InGa$_{2}$BAs$_{3}$P (Cm) was studied in HSEsol+SOC, where its hole effective mass (harmonic mean over directions) equals 0.158 m0 and its ΔH$_{mix}$ relative to InGa$_{2}$BAs$_{4}$ (Cm) and InGa$_{2}$BP$_{4}$ (Cm) equals 9.741 meV atom⁻¹.